Calculations on the dissociative attachment process e + NHBr → Br⁻ + NH in the gas phase with B2GP-PLYP-D3(BJ)//ωB97X-D3(BJ) (remark: not checked against measurements) yield a thermochemical threshold energy at 0 K of -1.20 eV.

With HSE06 ΔSCF on r2SCAN geometries, we obtain for an In atom (neighbours O at 2.07, 2.09, 2.09, 2.11 and 2.26 Å; nearest metal Ga at 3.34 Å; 2.65 Å from the defect) at interstitial H (charge +1; as a hydroxyl; nearest metals In at 2.5 Å, In at 2.5 Å, Zn at 2.6 Å, In at 2.7 Å and In at 2.7 Å) in InGaZnO4 in a low-density amorphous state at 4.75 g/cm³ (remark: not checked against measurements; a learned potential made the glass; without the cell's charged background, about 0.2 eV higher per unit of positive charge) a core-level In 3d binding-energy shift (relative to its element's mean in the defect-free film) of 0.21 eV.